Calculated properties

ordered Cd0.4Hg0.4Zn0.2S (I-4m2), (001) biaxial strain, ε = -1%; PBEsol; lowest zone-center optical phonon frequency (negative if imaginary) 26.14 cm⁻¹
Al3AsP2 (P63mc); r²SCAN; V/N 21.3 Å3/atom
AlGeNi (F-43m); LDA; V/N 14.0 Å3/atom
HLiO3Y2 (Immm); PBEsol+SOC; hole conductivity effective mass (directional harmonic mean) 0.757 m₀
MoPtTi2 (Fm-3m); r²SCAN; N(E) within ~0.2 eV of EF 0.379 states/eV per atom; mean magnitude of the group velocity on the Fermi surface 3.467 10⁵ m/s
CdCuSr2 (R3m); r²SCAN; mass density 4.069 g/cm³; avg. NN distance rNN 3.002 Å; lattice constant a 4.580 Å; c 23.67 Å; avg. NN distance at the Cd site (3 neighbors) 2.644 Å
Ba2CaF6Sr3 (C2/m); HSE06; calculated band gap Eg 0.00 eV
B4N5Sc (I-4m2), cell parameters taken from AlB4N5; r²SCAN (remark: without LO-TO splitting); maximum zone-center phonon frequency (no LO-TO splitting) 1222 cm⁻¹